Formula	Symmetry	Case	Functional	Result
monoclinic Cr₂Tl₄F₂I₅Cl	No. 12	-	PBEsol	ΔE_mix vs. Immm Tl₂CrFCl₃ and Immm Tl₂CrFI₃ 5.623 meV/atom; polycrystalline Poisson's ratio ν (Hill average) 0.378; vL (polycrystal) 2.390 km/s; vt (polycrystal) 1.059 km/s; elastic-constant Debye temperature TD 116.6 K
rhombohedral AgAu₂RhSc₄	No. 166	(101̄0) facet, 5.4 Å thick	HISS	work function φ 3.44 eV
tetragonal Li₂RbF₃	No. 139	-	WC	effective mass of electrons 0.56 mₑ
cubic Cu₃MoTe₄	No. 215	neutral copper self-interstitial, supercell size: 32 atoms	r2SCAN+SOC	average DOS within approximately ±0.4 eV of the Fermi level 0.708 states/eV per atom